[SevenNet-l3i5 (machine-learned potential)] anatase HfO2: energy relative to the P21/c structure = -2.15 meV/atom
[rigid-ion Morse (force field)] bridgmanite (MgSiO3) (Pnma): energy relative to the P21/c structure = 169.2 meV/atom
[PET-OMat-S (machine-learned potential)] rutile-type ZrO2 (P4_2/mnm, tetragonal): energy relative to the P21/c structure = 43.17 meV/atom
[PET-OMat-S (machine-learned potential)] tetragonal WO3 (P4/ncc) (remark: doubtful): energy relative to the P21/c structure = -0.50 meV/atom
[MACE-MPA-0 (machine-learned potential)] ZrSe2 (I4_1/amd, tetragonal) (remark: doubtful: it includes the strain energy of another functional's geometry): energy relative to the P21/c structure = 20.06 meV/atom